| Compound | Symmetry | Case | Functional | Remark | Result |
|---|---|---|---|---|---|
| Ga2CaSe4 | Fddd | V_{Se}, 32h site at (0.0, 0.25, 0.66) | r²SCAN with HSE06 band edges | further charges may be stable | emission FWHM at 300 K for hole capture in charge state -1 0.39 eV |
| Al2NiSc | Cmcm | neutral V_{Sc}, Sc-rich conditions | r²SCAN | - | E_f (unrelaxed) 3.65 eV; ΔM_tot 0.0 Bohr magnetons |
| In2Se3 | Imm2 | Se_{In} | r²SCAN+rVV10 with HSE06 band edges | - | 0–0 transition energy for electron capture starting from charge state 0 0.66 eV; lattice relaxation energy for electron capture by the 0 charge state 0.43 eV; average phonon energy ⟨ħω⟩ for electron trapping at a defect of charge 0 19 meV; lower-bound Huang-Rhys factor for capture of an electron by the defect with charge 0 22.2; classical nonradiative multiphonon (NMP) barrier for electron capture in charge state 0 0.03 eV |
| Zn3MgSe4 | I-42m | Li_{Mg} | r²SCAN with HSE06 band edges | further charges may be stable | 0–0 transition energy for electron capture starting from charge state 0 2.29 eV; lattice relaxation energy for electron capture by the 0 charge state 0.54 eV; average phonon energy ⟨ħω⟩ for electron trapping at a defect of charge 0 23 meV; lower-bound Huang-Rhys factor for capture of an electron by the defect with charge 0 23.1; classical nonradiative multiphonon (NMP) barrier for electron capture in charge state 0 1.43 eV; luminescence peak if a centre of charge 0 captures an electron radiatively 1.75 eV |